| compound | functional | nearest surface Ir distance from adsorbate C [Å] | nearest surface Ir distance from adsorbate O [Å] | longest intra-adsorbate C-C bond length [Å] | adsorbate C–O bond length [Å] |
|---|---|---|---|---|---|
| CCHCHCCCH2CH2CO on Ir(211) | rev-vdW-DF2 | 1.97 | 2.10 | 1.53 | 1.27 |